When the metal atom (of those within 4 Å) whose 1s level changes most at an O vacancy (charge +2) in amorphous Ga2O3 is calculated with HSE06 on r²SCAN geometries (remark: such values missed their lab check; a learned potential made the glass; some sites aren't minima in HSE06; some sites include a lasting rearrangement of the glass), the size of the quadrupole coupling C_Q of ⁷¹Ga (mean over 39 sites where that is Ga) is 24.8 MHz, the size of the quadrupole coupling C_Q of ⁷¹Ga (lowest of 39 sites where that is Ga) is 9.9 MHz, the size of the quadrupole coupling C_Q of ⁷¹Ga (highest of 39 sites where that is Ga) is 55.4 MHz, the scatter (1σ) of the size of the quadrupole coupling C_Q of ⁷¹Ga (over 39 sites where that is Ga) is 10.8 MHz, the size of the quadrupole coupling C_Q of ⁷¹Ga (mean over the 24 sites where it's bonded to 4 O) is 27.4 MHz and the size of the quadrupole coupling C_Q of ⁷¹Ga (mean over the 14 sites where it's bonded to 5 O) is 20.1 MHz.

We ran LAK on r²SCAN geometries on a metal with a share of the trapped electrons at interstitial H (charge -1; with two electrons trapped on metals) in a-Ga-Zn-O (cation ratio Ga:Zn = 1:1) (remark: such values missed their lab check; a learned potential made the glass; some sites may ionize in a larger cell; most sites include a lasting rearrangement of the glass) and found that its size of the quadrupole coupling C_Q of ⁷¹Ga (mean over 38 sites where that is Ga) is 27.2 MHz, its size of the quadrupole coupling C_Q of ⁷¹Ga (lowest of 38 sites where that is Ga) is 10.5 MHz, its size of the quadrupole coupling C_Q of ⁷¹Ga (highest of 38 sites where that is Ga) is 43.5 MHz and its scatter (1σ) of the size of the quadrupole coupling C_Q of ⁷¹Ga (over 38 sites where that is Ga) is 7.1 MHz.

When the nearest metal to an H on metal at an O vacancy holding one H (charge -1; with two electrons trapped on metals) in a-In-Ga-O (cation ratio In:Ga = 1:2) is calculated with LAK on r²SCAN geometries (remark: such values missed their lab check; a learned potential made the glass; some sites may ionize in a larger cell; some sites aren't minima in HSE06; some sites include a lasting rearrangement of the glass; most sites are probably less stable than at charge +1), the size of the quadrupole coupling C_Q of ⁷¹Ga (mean over 21 sites where that is Ga) is 25.1 MHz, the size of the quadrupole coupling C_Q of ⁷¹Ga (lowest of 21 sites where that is Ga) is 8.1 MHz, the size of the quadrupole coupling C_Q of ⁷¹Ga (highest of 21 sites where that is Ga) is 39.1 MHz, the scatter (1σ) of the size of the quadrupole coupling C_Q of ⁷¹Ga (over 21 sites where that is Ga) is 8.3 MHz, the size of the quadrupole coupling C_Q of ⁷¹Ga (mean over the 12 sites where it's bonded to 3 O and 1 H) is 24.7 MHz and the size of the quadrupole coupling C_Q of ⁷¹Ga (mean over the 9 sites where it's bonded to 4 O and 1 H) is 25.7 MHz.

When the nearest metal to an H on metal at an O vacancy holding two H (charge +2) in amorphous In-Ga-Zn oxide (In:Ga:Zn = 1:4:1) is calculated with r2SCAN meta-GGA (remark: such values missed their lab check; a learned potential made the glass; some sites include a lasting rearrangement of the glass), the size of the quadrupole coupling C_Q of ⁷¹Ga (mean over 7 sites where that is Ga) is 20.3 MHz, the size of the quadrupole coupling C_Q of ⁷¹Ga (lowest of 7 sites where that is Ga) is 16.0 MHz, the size of the quadrupole coupling C_Q of ⁷¹Ga (highest of 7 sites where that is Ga) is 25.6 MHz and the scatter (1σ) of the size of the quadrupole coupling C_Q of ⁷¹Ga (over 7 sites where that is Ga) is 3.2 MHz.

We ran LAK on r²SCAN geometries on a metal with a share of the trapped electrons at an O vacancy (charge 0) in a-In-Ga-O (cation ratio In:Ga = 1:1) (remark: such values missed their lab check; a learned potential made the glass; some sites may ionize in a larger cell; some sites aren't minima in HSE06; some sites include a lasting rearrangement of the glass) and found that its size of the quadrupole coupling C_Q of ⁷¹Ga (mean over 30 sites where that is Ga) is 19.5 MHz, its size of the quadrupole coupling C_Q of ⁷¹Ga (lowest of 30 sites where that is Ga) is 8.8 MHz, its size of the quadrupole coupling C_Q of ⁷¹Ga (highest of 30 sites where that is Ga) is 40.0 MHz, its scatter (1σ) of the size of the quadrupole coupling C_Q of ⁷¹Ga (over 30 sites where that is Ga) is 5.8 MHz, its size of the quadrupole coupling C_Q of ⁷¹Ga (mean over the 24 sites where it's bonded to 3 O) is 20.2 MHz and its size of the quadrupole coupling C_Q of ⁷¹Ga (mean over the 6 sites where it's bonded to 4 O) is 16.7 MHz.

When the nearest metal to an H on metal at an O vacancy holding one H (charge +1) in amorphous In-Ga-Zn oxide (In:Ga:Zn = 5:1:6) is calculated with r2SCAN meta-GGA (remark: such values missed their lab check; a learned potential made the glass), the size of the quadrupole coupling C_Q of ⁷¹Ga (mean over 6 sites where that is Ga) is 16.3 MHz, the size of the quadrupole coupling C_Q of ⁷¹Ga (lowest of 6 sites where that is Ga) is 13.5 MHz, the size of the quadrupole coupling C_Q of ⁷¹Ga (highest of 6 sites where that is Ga) is 20.4 MHz and the scatter (1σ) of the size of the quadrupole coupling C_Q of ⁷¹Ga (over 6 sites where that is Ga) is 2.6 MHz.

We ran LAK on r²SCAN geometries on the nearest metal to an H on metal at an O vacancy holding one H (charge -1; with two electrons trapped on metals) in In-Ga-Zn oxide (amorphous, 3:1:1 metal atomic ratio) (remark: such values missed their lab check; a learned potential made the glass; most sites may ionize in a larger cell; some sites include a lasting rearrangement of the glass; most sites are probably less stable than at charge +1) and found that its size of the quadrupole coupling C_Q of ⁷¹Ga (mean over 5 sites where that is Ga) is 17.6 MHz, its size of the quadrupole coupling C_Q of ⁷¹Ga (lowest of 5 sites where that is Ga) is 12.9 MHz, its size of the quadrupole coupling C_Q of ⁷¹Ga (highest of 5 sites where that is Ga) is 25.4 MHz and its scatter (1σ) of the size of the quadrupole coupling C_Q of ⁷¹Ga (over 5 sites where that is Ga) is 4.9 MHz.

We ran r2SCAN meta-GGA on the nearest metal to an H on metal at an O vacancy holding two H (charge 0) in a-Ga-Zn-O (cation ratio Ga:Zn = 2:1) (remark: such values missed their lab check; a learned potential made the glass) and found that its size of the quadrupole coupling C_Q of ⁷¹Ga (mean over 15 sites where that is Ga) is 19.8 MHz, its size of the quadrupole coupling C_Q of ⁷¹Ga (lowest of 15 sites where that is Ga) is 7.3 MHz, its size of the quadrupole coupling C_Q of ⁷¹Ga (highest of 15 sites where that is Ga) is 34.5 MHz and its scatter (1σ) of the size of the quadrupole coupling C_Q of ⁷¹Ga (over 15 sites where that is Ga) is 6.8 MHz.